Q: What does HSE06 give for O vacancy (V_O) in an MIM stack of amorphous HfO2 with TiN(001) electrodes, 5.2 more O atoms/nm² (2.1 Å from the outermost electrode layer at interface 1, site with 1 Hf + 1 Ti nearest neighbours, areal density 8.6×10¹³ cm⁻²) (remark: one site in one model)?
A: The ΔN_Bader of the electrode due to the defect (positive for electrons gained) is 0.81.